## MnGe₃S₂Te₂ (space group R3̄m)
DFT (PBEsol) results
magnetic moment per atom: 0.62 μ_B/atom

## cobalt digermanide (CoGe₂) (space group Cmce)
DFT (r2SCAN) results
V/N: 14.1 A^3/atom

## V₃W₅ (space group Cmmm)
MACE-MPA-0 (machine-learned potential) results
lowest zone-center optical phonon frequency (negative if imaginary): 139.4 cm-1

## NiN₄H₆O₄ (space group C2/m), under 2 GPa
GAM results
optical absorption threshold at 10 per micron: 2.324 eV
reflectance at 589 nm: 19.47 %
real refractive index (589 nm): 2.558
extinction coefficient κ (λ = 589 nm): 0.216
real refractive index (193 nm): 1.447
extinction coefficient κ (λ = 193 nm): 0.246

## ThRhSb (space group F-43m)
DFT (r2SCAN) results
electron band mass: 0.36 m₀

## Al₃Ga₃N₄P₂ (space group P3m1), -4.5% [112̄0] uniaxial strain
PET-OMat-S (machine-learned potential) results
ΔE vs. the undeformed cell: 16.03 meV/atom
applied uniaxial stress (σ > 0 for tension): -7.936 GPa

## Y4CSeS (space group Imma)
DFT (r2SCAN) results
density of states N(E) averaged over approximately E_F ± 0.4 eV: 0.495 states/eV per atom

## B2 GaRu, (001) in-plane biaxial strain of +1.5%
DFT (r2SCAN) results
remark: doubtful: the result may have an error that comes from the set-up or the analysis; without LO-TO splitting
maximum zone-center phonon frequency (no LO-TO splitting): 212 cm-1

## Mn₂ThSi₂ (space group I4/mmm), ↑↑↓ spin order
DFT (r2SCAN) results
magnetic moment per atom: 0.28 μ_B/atom

## K2PbCl4 (space group C2/m), +1.6% biaxial strain in the (001) plane, other dimensions held
DFT (r2SCAN) results
ΔE vs. the undeformed cell: 1.361 meV/atom
average in-plane stress (tensile positive): 0.592 GPa

## HFeOSe (space group Pm), (010) in-plane biaxial strain of -3%
revTPSS results
density of states N(E) averaged over approximately E_F ± 0.2 eV: 0.318 states/eV per atom
largest on-site spin moment: 3.580 μB

## NiFe₃ (space group Cmmm)
PBEsol+SOC results
density of states N(E) averaged over approximately E_F ± 0.2 eV: 1.029 states/eV per atom
largest on-site spin moment: 2.506 μB
magnitude of the largest atomic orbital magnetic moment: 0.053 μB